Simulation summary

[HSE06 ΔSCF on r2SCAN+rVV10 geometries] NH2/H-terminated AlN(10-10) (one NH2 on each top-layer Al, one H on each top-layer N), C atom (in C2H3O2, which has no bond to the surface; bonded to 2 O and C) of reacted acetic acid (split into C2H3O2 (with no bond to the surface) and H (on N)), coverage 1.08 per nm² (remark: not checked against measurements; other products may be lower): BE(C 1s) − BE(C 1s, C bonded to 2 O and C in AcOH gas) = -3.23 eV
[PBEsol ΔSCF on HSE06 geometries] SiO2-covered 4H-SiC(11-20), C atom (bonded to 4 Si at 1.86 to 1.90 Å; 3.2 Å from the defect's centre; 6.8 Å into the 4H-SiC from the other interface) at Si on C's site (charge 0; 6.8 Å into the 4H-SiC from the interface) in a stack (remark: atoms' shifts narrowly missed their lab check; one small model of the interface): shift in the carbon 1s core-electron binding energy from its mean inside the pristine 4H-SiC = -0.01 eV, initial-state C 1s CLS vs. the mean line of the defect-free 4H-SiC interior = 0.05 eV, screening contribution to the C 1s binding-energy shift, referenced to the average peak position inside the 4H-SiC without the defect = -0.06 eV
[r2SCAN ΔSCF on r2SCAN+rVV10 geometries] Ir(111), with a quarter layer of O in fcc hollows (2×2), C atom (bonded to 3 H and N; C-N 1.46 Å; one of 3 alike) of intact adsorbed Al(NMe2)3, coverage 0.98 per nm² (remark: not checked against measurements): core-level C 1s binding-energy shift (relative to C bonded to 3 H and N in gaseous Al(NMe2)3, after adding the adsorbate-free surface's work function) = 0.00 eV, initial-state part of the C 1s shift (relative to C bonded to 3 H and N in gaseous Al(NMe2)3, after adding the adsorbate-free surface's work function) = 1.85 eV, final-state (screening) part of the C 1s shift (relative to C bonded to 3 H and N in gaseous Al(NMe2)3, after adding the adsorbate-free surface's work function) = -1.85 eV
[PBEsol ΔSCF on r2SCAN+rVV10 geometries] (0001) surface of β-Si3N4 with NH2 and NH coverages of 6.0 and 6.0 nm⁻², C atom (in C4H12N2Si; bonded to 3 H and N; one of 4 alike) of the adsorbed product of the step N-SiH(NMe2)2* + H → N-Si(NMe2)2* + H2 (earlier: SiH(NMe2)3 binds at N-H and loses NMe2 as HNMe2), coverage 0.67 per nm² (remark: not checked against measurements; the product may have lower forms): ΔE_B(C 1s) relative to gas-phase 3DMAS (C bound to 3 H and N) = -1.20 eV
[RPBE ΔSCF on r2SCAN+rVV10 geometries] bare θ-TaN(0001), ending in Ta, C atom (in C4H12NSi; bonded to 3 H and N; C-N 1.47 Å) of reacted SiMe2(NMe2)2 (split into C4H12NSi (on Ta) and C2H6N (on Ta)), coverage 1.12 per nm² (remark: not checked against measurements; the surface is metastable, as it has a lower form; other products may be lower): vacuum-referenced C 1s binding-energy shift (work function of the adsorbate-free surface added) vs. gas-phase SiMe2(NMe2)2 (C bonded to 3 H and N) = -0.47 eV
[RPBE ΔSCF on r2SCAN+rVV10 geometries] Mo(110), with half a layer of O in threefold hollows (2×1), C atom (in C4H10AlO; bonded to 3 H and Al) of reacted AlMe2(OiPr) (split into C4H10AlO (on Mo and O) and CH3 (on Mo)), coverage 0.89 per nm² (remark: not checked against measurements; other products may be lower; the hole is probably overscreened in this small cell): C 1s core-level shift vs. C bonded to 3 H and Al in gaseous AlMe2(OiPr) (adsorbate-free surface work function added) = -0.23 eV
[r2SCAN ΔSCF on r2SCAN+rVV10 geometries] dried amorphous SiO2 surface with strained, exposed Si and a free OH density of 1.4 nm⁻², C atom (in C9H24N3Zr; bonded to 3 H and N; C-N 1.44 Å; one of 2 alike) of reacted Zr(NEtMe)4 (split into C9H24N3Zr (on O and Si) and C3H8N (on Si)), coverage 0.69 per nm² (remark: not checked against measurements; one small patch, and a learned potential made the glass; the surface is metastable, as it has a lower form; other products may be lower): C 1s core-level binding-energy shift relative to C bonded to 3 H and N in gaseous Zr(NEtMe)4, averaged over 4 such atoms = 0.11 eV, initial-state part of the C 1s shift (relative to C bonded to 3 H and N in gaseous Zr(NEtMe)4, a mean over 4 such atoms) = 0.59 eV, final-state (screening) part of the C 1s shift (relative to C bonded to 3 H and N in gaseous Zr(NEtMe)4, a mean over 4 such atoms) = -0.48 eV
[PBEsol ΔSCF on r2SCAN+rVV10 geometries] hydroxylated hexagonal La2O3(0001) with a surface OH concentration of 10.0 × 10¹⁴ cm⁻², C atom (in C3H8AlO2; bonded to H, O and 2 C) of the adsorbed product of the step O-AlMe(OiPr)* + H2O → O-Al(OH)(OiPr)* + CH4 (earlier: AlMe2(OiPr) monomer binds at O-H and loses Me as CH4), coverage 0.83 per nm² (remark: not checked against measurements; one of several forms of this termination; the surface is metastable, as it has a lower form; the product may have lower forms; a little less sure, as it converged slowly): ΔBE(C 1s) vs. C bonded to H, O and 2 C in AlMe2(OiPr)(g) = -1.49 eV
[PBEsol ΔSCF on r2SCAN geometries] cubic diamond (C), substitutional Ni dopant, charge +2, atom: C with 3 C at 1.50 Å and 1 Ni at 1.77 Å, 1.8 Å from the defect (remark: such values missed their lab check; one k-point can split like atoms by about 0.3 eV; less sure, as charge may have moved towards the hole): C 1s core-level shift relative to the perfect crystal = 1.20 eV
[HSE06 ΔSCF on r2SCAN+rVV10 geometries] hydroxylated m-HfO2(-111) with 2.3 terminal OH, 2.3 bridging OH and 2.3 H2O per nm², C atom (in C4H10AlO; bonded to H, O and 2 C) of the adsorbed product of the step O-H* + AlMe2(OiPr) → O-AlMe(OiPr)* + CH4, coverage 0.76 per nm² (remark: not checked against measurements; the product may have lower forms): ΔBE(C 1s) vs. C bonded to H, O and 2 C in AlMe2(OiPr)(g) = -0.44 eV
[HSE06 ΔSCF on r2SCAN geometries] 4H-SiC (space group P63mc), Ge on Si's site next to a vacancy of C, 4H polytype, charge -2, on the C site with 4 Si at 1.89 Å and the Si site with 4 C at 1.89 to 1.90 Å, atom: C with 3 Si at 1.86 to 1.88 Å and 1 Ge at 2.04 Å, 2.0 Å from the defect (remark: such values missed their lab check): C 1s XPS chemical shift vs. the equivalent site in the defect-free crystal = -0.78 eV, C 1s XPS chemical shift vs. the mean of all carbon sites in the defect-free crystal = -0.75 eV
[r2SCAN ΔSCF on r2SCAN+rVV10 geometries] a-Ta2O5 with OH coverage of 4.7 nm⁻², C atom (in C6H18N3Zr; bonded to 3 H and N; one of 6 alike) of the adsorbed product of the step O-H* + Zr(NMe2)4 → O-Zr(NMe2)3* + HNMe2, coverage 0.79 per nm² (remark: not checked against measurements; one small patch, and a learned potential made the glass; the surface is metastable, as it has a lower form; the product may have lower forms): ΔE_B(C 1s) referenced to the mean of 8 C atoms bonded to 3 H and N in gas-phase TDMAZ = -0.72 eV, initial-state part of the C 1s shift (relative to C bonded to 3 H and N in gaseous Zr(NMe2)4, a mean over 8 such atoms) = 0.35 eV, core-hole screening (final-state) term of the C 1s binding energy shift w.r.t. C with 3 H and one N neighbors in gas-phase TDMAZ, a mean over 8 such atoms = -1.07 eV